We ran PBEsol on Au at the Zn position (next to 6 Cu, 2 Pd and 4 Zn) in monoclinic Zn6Cu5Pd (#12) (sublattice concentration 1/18) and found that its energy of substitution is 0.14 eV. When In at the Tl position (6-fold site) in monoclinic Tl3Cs2Br5 (#12) (sublattice concentration 1/9) is calculated with PET-OMat-S (machine-learned potential), the energy of substitution is 0.44 eV. When the (100) surface of WPd3 (Pmmn) (4.5 Å film) is calculated with MS-PBEl (remark: doubtful: it includes the strain energy of another functional's geometry), the specific surface energy is 1.85 J/m^2. We ran PBEsol on orthorhombic Al2FeCrMg2O8 (#44) (remark: not the ground state) and found that its volume is 9.9 Å³ per atom. When a tetragonal Zn4YSr3(110) slab (#123) (slab thickness = 7.9 Å) is calculated with HISS (remark: doubtful), the density of electronic states g(E) within roughly 0.2 eV on either side of the Fermi level is 0.765 states/eV per atom. We ran HSE06 on the (110) surface of Ti2NbCN2 (I4mm) (6.4 Å film) (remark: doubtful: it includes the strain energy of another functional's geometry) and found that its specific surface energy is 1.50 J/m^2. We ran HSE06 on orthorhombic NiCoZr2Ge2 (#26) and found that its heat of formation is -0.71 eV atom⁻¹. We ran LDA on In at the Sn position (site 2 of 2) in tetragonal Sn3Mg (#139) (sublattice concentration 1/24) (remark: doubtful: it includes the strain energy of another functional's geometry) and found that its energy of substitution is -0.23 eV. When tetragonal Cu2AgI4 (#82) is calculated with r2SCAN, the cell parameter a is 6.185 Å and the cell parameter along the c axis is 11.90 Å. We ran r2SCAN+D3(BJ) on a 2D sheet of orthorhombic AgS2 (#69) (layer number N = 1) and found that its cleavage energy is 0.33 J/m^2. We ran rVV10 on a 2D sheet of orthorhombic ThSrBr6 (#51) (2 ML) and found that its ionization potential is 6.73 eV. When a neutral Al vacancy defect (site 5 of 5) in triclinic Al5Ag3 (#1) (periodic cell with 32 atoms) is calculated with LDA, the density of electronic states g(E) within roughly 0.4 eV on either side of the Fermi level is 0.339 states/eV per atom. We ran PBEsol on rhombohedral Ni6Ta7 (#166) and found that its density of electronic states g(E) within roughly 0.4 eV on either side of the Fermi level is 0.928 states/eV per atom. We ran PBEsol on triclinic PtPd3Y6La4 (#1) and found that its theoretical density is 7.046 g/cm3, its average nearest-neighbour interatomic distance is 2.914 Å, its cell parameter a is 6.540 Å, its b-axis lattice constant is 7.385 Å, its cell parameter along the c axis is 8.621 Å and its mean nearest-neighbour (NN) distance of platinum for a coordination number of 7 is 2.927 Å. When triclinic Sn3Hg2CdAg6S6Se6 (#1) is calculated with r2SCAN (remark: doubtful: the gap is so narrow that the bands may be crossed or inverted), the calculated band gap is 0.12 eV. When SrCa2Zn2 (Cmmm) is calculated with PBEsol, the density of electronic states g(E) within roughly 0.2 eV on either side of the Fermi level is 0.833 states/eV per atom, the G_VRH is 14.19 GPa, the Young's modulus (Voigt–Reuss–Hill average) is 36.03 GPa, the ν (Hill average) is 0.270, the longitudinal wave velocity of the polycrystalline aggregate is 3.713 km/s and the transverse acoustic velocity vT in polycrystalline form is 2.085 km/s. We ran r2SCAN on FeRu3Ga2 (Amm2) and found that its theoretical density is 10.32 g/cm3, its average nearest-neighbour interatomic distance is 2.565 Å, its mean nearest-neighbour (NN) distance of iron for a coordination number of 10 is 2.658 Å and its mean nearest-neighbour (NN) distance of ruthenium for a coordination number of 10 is 2.665 Å. We ran PBEsol on KNaAsH (P3m1) and found that its G_VRH is 8.74 GPa, its Young's modulus (Voigt–Reuss–Hill average) is 22.43 GPa, its single-crystal elastic constant C11 is 42.94 GPa, its single-crystal elastic constant C12 is 16.80 GPa, its single-crystal elastic constant C13 is 3.51 GPa and its single-crystal elastic constant C33 is 28.61 GPa. We ran HLE16 on a trigonal BiF3(0001) slab (#165) (slab thickness = 7.2 Å) and found that its EA is 4.59 eV. When a hexagonal TiHfGe(10-10) slab (#189) (slab thickness = 18.2 Å) is calculated with PBEsol, the specific surface energy is 2.46 J/m^2. We ran BEEF-vdW on cubic GaZnCoRh (#216) and found that its density of electronic states g(E) within roughly 0.4 eV on either side of the Fermi level is 0.649 states/eV per atom. When Se at the P position (site 3 of 3) in orthorhombic Ni4La2GeP3 (#35) (sublattice concentration 1/9) is calculated with LDA (remark: doubtful: it includes the strain energy of another functional's geometry), the energy of substitution is 0.56 eV. We ran LDA (VWN) on a tetragonal Al3Ag4(101) slab (#139) (slab thickness = 8.5 Å) and found that its density of electronic states g(E) within roughly 0.2 eV on either side of the Fermi level is 0.346 states/eV per atom. When monoclinic VRbP2S7 (#5) is calculated with HISS, the calculated maximum bandgap in the neighbourhood of the Fermi energy is 3.182 eV, the calculated electronic gap between occupied and empty levels is 3.182 eV and the maximum site-projected spin moment is 1.865 μB.